According to LDA, the +0%-strained AlN/GaN heterojunction with a 14 ML barrier, a top contact of TiC and In incorporated in channel plane 2 (remark: planes in order from the GaN) has a sheet carrier density of 28.9 10¹²/cm², a smallest buckling of any nitride plane of 0.54 angstrom, an electron gas depth of 3.42 angstrom and a subband energy separation of 0.854 eV.

At the PBE level, the −2%-strained AlN/GaN heterojunction with a 14 ML barrier, a top contact of HfN and In incorporated in channel plane 5 (remark: planes in order from the GaN) shows a sheet carrier density of 38.8 10¹²/cm², a φb,mean of 1.36 eV, a smallest buckling of any nitride plane of 0.60 angstrom, an electron gas depth of 9.97 angstrom and a subband energy separation of 0.870 eV.

According to PBE, TiN on nitride planes Al·Al·Al·Al·Al·Al·Al·Al·Al·Al·Al·Al·Al·Al on GaN at −2.4% strain, In in channel plane 2 (remark: planes in order from the GaN) has a sheet carrier density of 31.4 10¹²/cm², a φb,mean of 1.92 eV, a smallest buckling of any nitride plane of 0.61 angstrom, an electron gas depth of 3.74 angstrom and a subband energy separation of 1.08 eV.